isolated Nb adatom on H-covered Ru(0001) (1 ML H, fcc sites) by r2SCAN+rVV10 -> distance to the nearest H atom (at the easiest hop's saddle) 2.10 Å, height above the clean surface's outermost atom (at the easiest hop's saddle) 0.83 Å, Bader charge (at the easiest hop's saddle) 1.01 e, magnitude of its Hirshfeld spin moment (at the easiest hop's saddle) 0.00 μB
m-HfO2, Ba_Hf-H_i complex, net spin 1 μB at charge -2 and 0 μB at charge -3 by HISS (remark: one charge is never the lowest (negative U); one vibration describes it poorly; the host also self-traps holes; such values missed their lab check) -> emission width at 0 K (hole capture at charge -3) 0.49 eV
theta-TaN(0001) terminated by Ta, ordered monolayer of the thiol C8H18S (R-SH → RS* + ½ H2, R = octyl), 5.38 molecules per nm², 2 per cell by rev-vdW-DF2 -> number of gauche bonds in the tails 0 per cell, mean number of bonds to the surface 3 per molecule, mean bond length from the molecule's S to the surface's Ta 2.52 Å
ZnO, Si_Zn-H_i complex, net spin 1 μB at charge +2 and 0 μB at charge +1 by DD-r2SCAN (remark: one charge is never the lowest (negative U); the pair isn't bound at some charges) -> transition level above valence band (+2/+1) 1.60 eV, transition level below conduction band (+2/+1) 1.75 eV
clean monoclinic ZrO2(001) surface, etch step *Zr + *OH + HBr(g) → *Zr-Br + H2O(g) (HBr turning OH into H2O; once the site has reacted with 1 HBr), 1.07 nm² cell by r2SCAN+rVV10 (remark: the path doesn't form the gaseous product; the surface is metastable, as it has a lower form; charges from the smooth valence density) -> Bader charge of the reacting O atom at the transition state -1.32 e, Bader charge of the reacting Br atom at the transition state -0.42 e, Bader charge of the reacting H atom at the transition state 0.38 e
clean Co(0001), F atom (in F5W; bonded to W, and to Co of the surface; F-W 2.01 Å, F-surface Co 2.09 Å; one of 2 alike) of the adsorbed product of the step WF6 → WF5* + F*, coverage 1.19 per nm² by r2SCAN ΔSCF on r2SCAN+rVV10 geometries (remark: not checked against measurements; the product may have lower forms) -> core-level F 1s binding-energy shift (relative to F bonded to W in gaseous WF6, after adding the adsorbate-free surface's work function) -4.57 eV, initial-state part of the F 1s shift (relative to F bonded to W in gaseous WF6, after adding the adsorbate-free surface's work function) -1.71 eV, final-state (screening) part of the F 1s shift (relative to F bonded to W in gaseous WF6, after adding the adsorbate-free surface's work function) -2.86 eV
a-InGaZnO4 (cooling rate 3 K/ps), O atom (of a hydroxyl; neighbours Ga at 2.03 Å (which has 5 O), In at 2.26 Å (6 O), Zn at 2.38 Å (5 O); H at 0.968 Å; 0.97 Å from the defect) at interstitial H (charge +1; as a hydroxyl; nearest metals Ga at 2.5 Å, Zn at 2.7 Å, Zn at 2.7 Å, In at 2.8 Å and Zn at 2.8 Å), 1 eV broadening, energy scale calibrated to ZnO's measured peak by LAK with a full core hole on r2SCAN geometries (remark: not checked against measurements; a learned potential made the glass) -> peak cross-section of the O K-edge absorption (1st of 4 peaks) 1.11 Mb, peak cross-section of the O K-edge absorption (2nd of 4 peaks) 1.02 Mb, peak cross-section of the O K-edge absorption (3rd of 4 peaks) 0.76 Mb, peak cross-section of the O K-edge absorption (4th of 4 peaks) 0.53 Mb
clean W(110), band of the Mo-O stretch of O bonded to Mo and W (one mode per cell) at the reacting site after the step MoOCl4 → MoOCl3* + Cl*, 1.1 nm² cell by rev-vdW-DF2 (remark: not checked against measurements; the product may have lower forms) -> infrared intensity (per cell, field normal to the surface) 0.1 km/mol
orthorhombic Hf0.5Zr0.5O2(100) slab supported on non-crystalline SiO2, Hf atom (bonded to 6 O at 1.96 to 2.81 Å and 1 H at 1.99 Å; bonded to the added H; 1.2 Å into the orthorhombic Hf0.5Zr0.5O2 from the interface) at an O vacancy with added 2 H (charge +2; 0.7 Å into the amorphous SiO2 from the interface) in a stack by HSE06 ΔSCF (remark: atoms' shifts narrowly missed their lab check; one small model of the interface; the alloy is an ordered stand-in; includes a wider rearrangement of the stack; the frozen core made Hf's shifts 21% too large in test molecules) -> core-level Hf 4f binding-energy shift (relative to the same atom without the defect) 0.27 eV
amorphous In-Ga-Zn oxide (In:Ga:Zn = 3:2:1), O atom (bonded to 2 In, 1 Ga and 1 Zn at 1.93 to 2.17 Å), defect-free, quenched sample 3 by r2SCAN (remark: such values missed their lab check; a learned potential made the glass) -> quadrupole coupling C_Q of ¹⁷O 2.64 MHz, field-gradient asymmetry η 0.15
AlN, Be_Al-Mg_Al complex, charge -1, spin 1/2, about Cs symmetry, nucleus: N with 1 Be at 1.85 Å and 3 Al at 1.87 to 1.88 Å, 2.77 Å from the atom with the most spin by DD-PBE0 on HSE06 geometries -> isotropic ¹⁴N hyperfine coupling a 13.0 MHz, axial ¹⁴N hyperfine coupling b (A∥ = a + 2b) 6.58 MHz, quadrupole coupling eQVzz/h of ¹⁴N 1.06 MHz, net spin on the atom (in its Voronoi cell) 0.125 electrons
Ga3AlP4 [P-43m], Li_Al defect, an ordered alloy by HSE06 -> distance from the Li atom to its nearest neighbour, P (charge -2) 2.35 Å, displacement of the Li atom from the lattice site (charge -2) 0.01 Å
GeO2 film on the Ge(001) substrate, Ge atom (bonded to 1 H at 1.51 Å and 3 O at 1.73 to 1.77 Å; 3.7 Å into the amorphous GeO2 from the interface) in a stack by HSE06 ΔSCF (remark: atoms' shifts narrowly missed their lab check; one small model of the interface; includes this model's interface dipole) -> core-level Ge 2p binding-energy shift (relative to the mean line inside the Ge) 1.93 eV
a-InGaO (In:Ga = 1:1), O atom (bonded to 1 In and 2 Ga; 2.53 Å from the defect) at an O vacancy holding one H (charge -1; as H on metal; the missing O was bonded to 3 In and 1 Ga; nearest metals In at 1.6 Å, Ga at 1.7 Å, In at 2.4 Å, In at 2.4 Å and Ga at 3.6 Å) by LAK on r2SCAN geometries (remark: such values missed their lab check; a learned potential made the glass; metals trap two of the electrons, and in HSE06 such forms are almost never as stable as charge +1) -> quadrupole coupling C_Q of ¹⁷O 4.42 MHz
(0001) face of beta-Si3N4 bearing 6.0 NH2 and 6.0 NH species per square nanometre, surface N atom (bonded to H and Si, and to Si of the adsorbate; accepting an H bond from N, donating an H bond to N; level with the adsorbate-free surface's top heavy atom) beside the adsorbed product of the step N-SiH(NMe2)2* + H → N-SiH(NMe2)* + HNMe2 (earlier: SiH(NMe2)3 binds at N-H and loses NMe2 as HNMe2), coverage 0.67 per nm² by r2SCAN ΔSCF on r2SCAN+rVV10 geometries (remark: its lab check passed, but had no case like this; the product may have lower forms) -> core-level N 1s binding energy (from the vacuum level of the adsorbate-free surface, calibrated to one measured line) 401.32 eV, core-level N 1s binding-energy shift (relative to the substrate's own line) 0.90 eV, initial-state part of the N 1s shift (relative to the substrate's own line) 0.61 eV, final-state (screening) part of the N 1s shift (relative to the substrate's own line) 0.29 eV
amorphous In-Ga-Zn oxide (In:Ga:Zn = 5:1:3), O atom (bonded to 1 In, 1 Ga and 2 Zn; 1.98 Å from the defect) at an O vacancy (charge +2; the missing O was bonded to 2 In and 2 Zn; nearest metals Zn at 1.8 Å, Zn at 2.0 Å, In at 2.4 Å, In at 2.4 Å and Ga at 3.1 Å) by r2SCAN (remark: such values missed their lab check; a learned potential made the glass; includes a lasting rearrangement of the glass) -> quadrupole coupling C_Q of ¹⁷O -2.00 MHz, field-gradient asymmetry η 0.48